DFT results

CoCp2 adsorbed on fluorinated anatase TiO2(101), with 5.2 terminal F and 5.2 bridging F per nm², undissociated, 0.86 molecules/nm²
functional: r2SCAN+rVV10
remark: a self-trapped state could be lower; the gap nearly closes, so it's sensitive to the cell and method
adsorption energy contribution from nonlocal vdW correlation: -0.44 eV